Computed values

| formula | symmetry | case | theory | remark | result |
|---|---|---|---|---|---|
| Zn4GeSb3 | Pm-3m, No. 221 | - | r²SCAN | - | enthalpy of formation 0.19 eV/atom |
| Ti3SeTe5 | P3m1, No. 156 | +1.5% shear strain between [1-100] and [11-20] | rev-vdW-DF2 | - | DOS within ~0.2 eV of E_F 0.491 states/eV per atom; E_strained − E_unstrained 0.655 meV/atom; stress in shear 0.525 GPa |
| UCoGa | P-62m, No. 189 | +2.4% biaxial strain in the (0001) plane | r²SCAN | doubtful | volume 17.1 Å3/atom |
| ordered ZnS0.5Se0.25Te0.25 | Pm, No. 6 | -0.8% biaxial strain in the (001) plane | HSE | - | unit-cell edge length a 6.529 angstrom; cell length b 3.979 angstrom; cell parameter along the c axis 6.988 angstrom; volumetric mass density 4.868 g/cm^3; mean nearest-neighbour distance 2.395 angstrom; shortest Se–X distance (X in the first shell) 2.419 angstrom |